Task: estimate the HSE06@PBE result for SiGe (space group Cm) (+4.5% shear strain between [010] and [001]).
Answer: calculated smallest direct gap 1.435 eV